At the DFT (r2SCAN) level, Ru2CoNi [Pmmm] shows an average DOS within approximately ±0.2 eV of the Fermi level of 1.066 states/eV per atom, a mean Fermi velocity ⟨vF⟩ of 3.877 10⁵ m/s, a spin polarization near the Fermi level of -10.72 % and a maximum site-projected spin moment of 1.537 μB.
At the r²SCAN+rVV10 level, a film, in (100) orientation, of SrSnP (approximately 9 Å thick, indexed in the ordered unit cell, with Cd on the outermost Sn sites) shows an average DOS within approximately ±0.2 eV of the Fermi level of 0.407 states/eV per atom.